With HSE06, we obtain for the yttrium-fluorine pair (Y_Hf–F_O) in monoclinic hafnium oxide (charge +1, spin 1/2, on the O site with 3 Hf at a mean 2.08 Å, about C1 symmetry, nucleus: Hf with 7 O at 2.04 to 2.24 Å, 2.15 Å from the atom with the most spin) a Voronoi spin population of the atom of -0.012 electrons, a spin-up minus spin-down p occupation in the atom's PAW sphere of -0.001 electrons and a d-projected spin magnetization within the atom's PAW sphere of -0.012 electrons.

Calculations on a cobalt dopant on a silicon site (Co_Si) in zincblende silicon carbide (3C polytype, charge 0, spin 1/2, about Cs symmetry, nucleus: C with 3 Si at 1.86 to 1.90 Å and 1 Co at 1.93 Å, 1.93 Å from the atom with the most spin) with r2SCAN on HSE06 geometries yield a Voronoi spin population of the atom of -0.009 electrons.